DFT results

AlN by DD-r²SCANH -> computed minimum direct band gap 6.553 eV [experimental value: band gap = 6.2 eV (adamantine, 300 K)]
Cd5Se3Te2 [Imm2, No. 44], +1.6% (010) biaxial strain, out-of-plane dimension fixed by PET-OMAD-S+D3(BJ) (machine-learned potential) (remark: without LO-TO splitting) -> top zone-centre optical mode 188 cm-1
LiHf4InC2 [P-6m2, No. 187] by HISS -> electronic density of states near the Fermi level (within about 0.2 eV) 0.421 states/eV per atom
CuInSTe [I212121] by GW (G0W0 from HSE06) -> computed bandgap 0.8 eV
KNa3H2O2Cl2 [Pm, No. 6] by HSE06 hybrid DFT (remark: doubtful: it includes the strain energy of another functional's geometry) -> excess enthalpy over a mechanical mixture of P21/m K2HOCl and P21/m Na2HOCl 20.52 meV atom⁻¹
Cu2CdPbS2Se2 [Fmm2] by DFT (PBEsol) -> wavenumber of the lowest-lying optical phonon at the Brillouin zone centre (negative if imaginary) 52.27 cm-1
InGaAl3N5 [R3m, No. 160] by CAM-B3LYP (remark: doubtful: the k-mesh, or the interpolation on it, may be too coarse) -> computed minimum direct band gap 6.404 eV
ScAlB2N4 [Pm, No. 6] by r²SCAN+rVV10 -> computed minimum direct band gap 2.583 eV
CaIn2PbBr6 [R3, No. 146], uniaxial [0001] strain of +3% by DFT (PBEsol) -> static dielectric constant κ 14
Al3AsSb2 [I-4m2], -2.4% biaxial strain in the (001) plane by HSE06 hybrid DFT -> computed bandgap 1.6 eV
Cu4TiTe4 [I-42m, No. 121] by DFT (PBEsol) -> G_Hill 29.06 GPa, Young's modulus (Voigt–Reuss–Hill average) 75.68 GPa, elastic stiffness coefficient c11 89.67 GPa, elastic stiffness coefficient c12 47.32 GPa, elastic stiffness coefficient c13 50.40 GPa
HfTiB4 [P6/mmm, No. 191], superlattice with 1/1 periodicity by DFT (PBEsol) (remark: doubtful: two programs disagree under PBEsol) -> e-ph resistivity at 300 K (I ∥ ab) 5.052 micro-ohm cm, c-axis ρe-ph at 300 K 7.624 micro-ohm cm, electron-phonon coupling strength λ 0.112
CsZnSb [P63/mmc, No. 194] by DFT-LDA -> volume 34 Å³ per atom
SrGaAs [P3m1, No. 156], lattice fixed to that of SrGaSb by r2SCAN meta-GGA -> nearest-neighbor distance averaged over all atoms 2.926 Å, mean bond length between the As site and its 3 nearest neighbours 2.777 Å
TaP [I41md, No. 109], -1.6% (001) biaxial strain by DFT-LDA -> volume 15 Å³ per atom
RbLiZrF6 [P312, No. 149] by HSE06 hybrid DFT (remark: doubtful) -> orientationally averaged effective hole mass (harmonic average) 6.378 m_e